[DFT (r2SCAN)] AlV2 (P4_2/mnm): formation energy = -0.22 eV atom⁻¹
[SCAN] MgCd3S2Se2 (P3m1) (remark: doubtful: it includes the strain energy of another functional's geometry): formation energy = -0.93 eV atom⁻¹
[optB88-vdW] Ti3HfSi4 (Pmmn) (remark: doubtful: it includes the strain energy of another functional's geometry): formation energy = -0.44 eV atom⁻¹
[DFT-PBEsol] PbPd5Ge (R3m) (remark: doubtful: it includes the strain energy of another functional's geometry): formation energy = -0.15 eV atom⁻¹
[MACE-MPA-0 (machine-learned potential)] MoHf2Si6 (I4/mmm): formation energy = -0.41 eV atom⁻¹
[rVV10] HfCuLi2NaSe4 (P-42m) (remark: doubtful: it includes the strain energy of another functional's geometry): formation energy = -1.02 eV atom⁻¹
[DFT-PBE] Ag2ScAlO4 (P-6m2): formation energy = -2.05 eV atom⁻¹
[DFT-PBEsol] InCuRbCsCl6 (F-43m): formation energy = -1.41 eV atom⁻¹
[PET-OMAD-S (machine-learned potential)] NbAl2C3 (Immm): formation energy = 0.12 eV atom⁻¹
[DFT (r2SCAN)] L21 Zn2AgAu: formation energy = -0.15 eV atom⁻¹
[SCAN] AgLiKI3 (Pmm2) (remark: doubtful: it includes the strain energy of another functional's geometry): formation energy = -1.20 eV atom⁻¹
[MS2] Co2NiSe4 (Fd-3m) (remark: doubtful: it includes the strain energy of another functional's geometry): formation energy = -0.44 eV atom⁻¹